Calculated properties

- Ba4C2CuLiO10 (space group I-42m, tetragonal): DFT (r2SCAN) maximum thickness-shear electromechanical coupling coefficient k² 3.1 %, max. e31,f (clamped film) 0.52 C m⁻², largest energy harvesting figure of merit e_31,f²/ε 1.6 GPa
- BaMnO8S2 (space group R-3, rhombohedral), at T = 300 K: r2SCAN+U median MFP of heat-carrying phonons 12 nm, median v_g of heat-carrying phonons 2.4 km/s, median τ_ph (heat carriers) 4.5 ps
- cinnabar (mercury(II) sulfide) (space group P3221, trigonal): DFT (r2SCAN) (remark: signs depend on the cell's orientation) SHG tensor component d11 -21.8 pm/V
- MoPt2-type VPt2 (space group Immm), at 600 K: DFT (r2SCAN) median group speed of heat-carrying modes in the direction of poorest heat conduction 1.7 km/s, median τ of heat-carrying phonons along the direction of lowest κ 5.5 ps
- Cl2Cu3O4Sr2 (space group I4/mmm, tetragonal), at T = 300 K: DFT (r2SCAN) κ-weighted median phonon group velocity for transport along the most conductive direction 2.3 km/s, κ-weighted median phonon lifetime for transport along the most conductive direction 5.4 ps
- Sc4Zr3O12 (scandium zirconate) (space group P1, triclinic), electrons in the conduction band: HSE06 + SOC 600 K Seebeck coefficient when doped to 1e+18 carriers per cubic centimeter -740 uV/K, 600 K Seebeck coefficient when doped to 1e+19 carriers per cubic centimeter -542 uV/K, 600 K Seebeck coefficient when doped to 1e+20 carriers per cubic centimeter -344 uV/K, 600 K Seebeck coefficient when doped to 1e+21 carriers per cubic centimeter -157 uV/K
- Sc2Se3 (space group Fddd): DFT (r2SCAN) hole polaron binding energy (Fröhlich model) 34 meV, Fröhlich binding energy for electrons 35 meV
- In7Pd3 (space group Im-3m, cubic): DFT (r2SCAN) direction-averaged coefficient of linear thermal expansion (CLTE) at 300 K 14.4 10⁻⁶/K, average linear thermal expansion coefficient between 300 and 1000 K 14.7 10⁻⁶/K, direction-averaged linear thermal expansivity at 300 K from a full quasi-harmonic calculation 15.9 10⁻⁶/K, Gruneisen constant at 300 K 1.92, isochoric temperature derivative of pressure at 300 K 3.6 MPa/K, volumetric expansion from zero-point vibrations relative to the static lattice 0.37 % of volume
- Nowotny–Juza lithium zinc nitride: DFT (r2SCAN) pressure coefficient dω/dp of the highest optical phonon 5.6 cm-1/GPa, Grüneisen parameter γ_i of the highest-wavenumber mode 1.49, smallest Gruneisen parameter of phonon modes at 50 cm-1 and above 1.49, bulk modulus 129 GPa
- AlFeRhTi (space group F-43m, cubic): DFT (r2SCAN) optical permittivity ε_opt 35.8, ionic contribution to the dielectric constant 18.2, refr. index 5.99, Δn 0.000, sub-bandgap reflectance 0.509, electronic part of the polarisability (α_el) 11.4 Å³ per formula unit
- Rb2Zr(IO3)6 (space group R-3), at 300 K: DFT (r2SCAN) lattice thermal conductivity 1.1 W m⁻¹ K⁻¹, κ_lat without phonon-isotope scattering 1.1 W m⁻¹ K⁻¹, κ_ph with boundary scattering for 100 nm grains 0.97 W m⁻¹ K⁻¹, phononic thermal diffusivity 0.56 mm²/s, isochoric heat capacity per unit volume 1.95 MJ/(m³ K), heat-capacity-weighted anharmonic linewidth (% of frequency) 3.4
- Ba3O4Pt (space group I4/mmm, tetragonal): DFT (r2SCAN) (remark: without LO-TO splitting) highest Γ-point phonon frequency 625 cm-1